| Formula | Symmetry | Case | Functional | Remark | Result |
|---|---|---|---|---|---|
| monoclinic NbMoAl6(010) | #12 | 3.9 Å thick | PBEsol+DMFT | - | calculated band gap Eg 0.00 eV |
| Zr3MoAl2N2 | P3m1 | - | PET-OMat-S (machine-learned potential) | - | compression modulus 138 GPa |
| orthorhombic Ca3C3Cl2 | #63 | Sc_Ca defect (8-fold site), 1 of 12 replaced | B3PW91 | doubtful | calculated largest Eg near the Fermi energy 1.371 eV |
| tetragonal Mg2TiGa | #123 | neutral V_Ti defect, 32-atom simulation cell | DFT-r2SCAN | - | mean radial shift ⟨Δr⟩ of the defect's first neighbours (negative if inward) -0.044 Å; max. displacement of host atoms 0.157 Å |
| orthorhombic SnSi7C2Ge6 | #44 | - | AM05 | - | density of states within about 0.4 eV of the Fermi energy 0.187 states/eV per atom |
| rhombohedral BaZnCr2O8 | #148 | neutral V_Cr defect, 36-atom supercell, elemental reference states | r2SCAN+rVV10 | - | formation energy E_f 14.50 eV |
| rhombohedral BaB2PbO6 | #148 | P_O defect, 1 of 24 replaced | r2SCAN+rVV10 | - | calculated largest Eg near the Fermi energy 1.723 eV; calculated energy gap between occupied and unoccupied states 1.723 eV |
| monoclinic NbSnTe3Se | #6 | - | DFT-HSE06 | - | density of states within about 0.4 eV of the Fermi energy 0.289 states/eV per atom |
| orthorhombic KTlAu2I4 | #23 | - | DFT-HSE06 | - | average volume per atom 42.0 Å3/atom |
| monoclinic In2MnHf2S6 | #12 | - | DFT-HSE06 | - | magnetic moment 0.45 Bohr magnetons per atom |
| trigonal HfMo2O8 | #164 | atomically thin sheet, 2-layer | r2SCAN+rVV10 | - | valence band maximum below the vacuum level 9.20 eV |
| LaCoPoO6 | P312 | neutral La interstitial, 27-atom cell, from the pure elements | r2SCAN+rVV10 | doubtful: it includes the strain energy of another functional's geometry | formation energy E_f -0.88 eV |
| tetragonal YCu2Ga2 | #129 | neutral Ga_Cu defect (4-fold site), 30-atom supercell, elemental reference states | DFT-r2SCAN | - | formation energy E_f -0.51 eV |
| brannerite UTi2O6 | - | Bi_Ti defect, 1 of 8 replaced | DFT-HSE06 | - | total spin magnetic moment of the cell 7 μ_B; largest on-site spin moment 1.624 μ_B |
| rhombohedral Y2Rh3Cu | #166 | neutral V_Cu defect, 24-atom supercell, elemental reference states | DFT-PBEsol | - | formation energy E_f 2.03 eV |
| tetragonal PdCu2In | #123 | neutral Cu_Pd defect, 32-atom simulation cell | DFT-PBEsol | - | density of states within about 0.4 eV of the Fermi energy 0.369 states/eV per atom |